First-principles data

process HOCl + GeH3(GeH3) → HCl + GeH2(OH)(GeH3) in the aqueous phase, undissociated solutes at 1 mol L⁻¹ in pure water, no explicit solvent molecules by DLPNO-CCSD(T)/CBS//B3LYP-D4 plus ωB97M-V/SMD solvation (remark: checked against only a few measurements) -> reaction Gibbs energy ΔrG at 25 °C -272.4 kJ mol⁻¹